First-principles data

Cl-precovered Rh(211) (5.6 Cl per nm²) with adsorbed RhCl(CO)2, 1.07 nm² cell by rev-vdW-DF2 (remark: this method missed its lab check on clean surfaces; the layer rearranges into a higher form than its reference, and a lower one may exist; an adsorbed state may be short-lived; it may split as it lands) -> coverage-induced change in adsorption energy from the clean surface (positive if weaker) 1.23 eV
α-cristobalite SiO2(101) with a single-silanol surface concentration of 4.9 × 10¹⁴ cm⁻², reaction O-Pd(acac)* + N2H4 → O-Pd(NHNH2)* + Hacac (co-reactant's ligand exchange; following O-H* + Pd(acac)2 → O-Pd(acac)* + Hacac; the grafted Pd is bonded to one O and one OH of the surface), 1.63 nm² cell by HSE06-D3(BJ)//r2SCAN+rVV10 with a ωB97M-V cluster correction (remark: r2SCAN+rVV10 missed its lab check on barriers; a barrierless path may exist) -> barrier height ΔE‡ referenced to the adsorbed reactant state 1.68 eV, energy of the transition state with respect to the infinitely separated reactants 0.02 eV, E_a,rev (from adsorbed products) 0.01 eV
NaCl-type MgO supercell (16 f.u.) with 1 Li substituting for Mg and 1 F substituting for O, lowest arrangement found, stress-free, space group I4mm, pseudocubic axes a ≤ b ≤ c by PBEsol on r2SCAN+rVV10 geometries (remark: not checked against measurements) -> mean O Born charge Z* parallel to a -1.94 e, mean Born effective charge Z*_bb of O -1.93 e, average dynamical effective charge of oxygen in the c direction -1.93 e, mean F Born charge Z* parallel to a -1.26 e, mean Born effective charge Z*_bb of F -1.41 e, average dynamical effective charge of fluorine in the c direction -1.41 e
uncoated hexagonal La2O3 (0001), ordered monolayer of the phosphonic acid C10H6F17O3P (R-PO(OH)2 → RPO3H* + H*, R = 1H,1H,2H,2H-perfluorodecyl, H* on a surface anion), 2.49 molecules per nm², 1 per cell by BEEF-vdW on rev-vdW-DF2 geometries (remark: not checked against measurements; protons moved, so the layer isn't quite the equation's product; includes a rearrangement of the surface) -> reaction energy per molecule relative to the uncoated surface and gas-phase molecules (negative = favorable) -3.99 eV
the gas-phase protolysis BBr2OH + H2O → BBr(OH)2 + HBr by transition-state theory with Eckart tunneling on ωB97M-V//ωB97X-D3(BJ) (remark: this method missed its lab check on rates) -> log10(k_∞/cm³ molecule⁻¹ s⁻¹) at 100 °C -17.9, log10(k_∞/cm³ molecule⁻¹ s⁻¹) at 200 °C -17.0, log10(k_∞/cm³ molecule⁻¹ s⁻¹) at 300 °C -16.4, log10(k_∞/cm³ molecule⁻¹ s⁻¹) at 400 °C -15.9
short-circuited TaN(111)/Pca2_1-Hf0.5Zr0.5O2(001)/TaN(111) heterostructure with each electrode terminated by its Ta plane, 8 cation planes thick, ordered alloy, rock-salt TaN strained to fit the film, abrupt single-domain model, polarization counted from cubic fluorite, with 1/2 O removed and 1/2 F added for each outermost cation at its top interface, polarized away from the top interface by spin-polarized r2SCAN+rVV10 on geometries relaxed without spin (remark: the same calculation in HSE06 missed its lab check) -> φ_Bn at the interface where P points from the electrode into the film 1.20 eV, electron SBH at the interface on the head side of the polarization vector 1.76 eV, hole SBH at the interface on the tail side of the polarization vector 3.43 eV, p-type Schottky barrier with polarisation pointing towards the interface 2.87 eV
monoclinic ZrO2 [P21/c], substitutional iridium impurity at the zirconium site, charge -2, spin 1/2, about C1 symmetry, nucleus: O with 1 Ir at 1.99 Å and 3 Zr at 2.12 to 2.28 Å, 1.99 Å from the atom with the most spin by PBEsol on HSE06 geometries (remark: this charge is never the stable one) -> isotropic hyperfine parameter a for ¹⁷O -2.24 MHz, ¹⁷O dipolar hyperfine coupling T (A∥ = a_iso + 2T) -10.9 MHz, nuclear quadrupole coupling constant of ¹⁷O -2.53 MHz, net spin within the atom's Voronoi cell 0.076 electrons
gas-phase dissociation Ta(CH2SiMe3)Cl4 → TaCl4 + CH2SiMe3 by B2GP-PLYP-D3(BJ)//ωB97X-D3(BJ) (remark: not checked against measurements) -> bond dissociation energy at 0 K 2.76 eV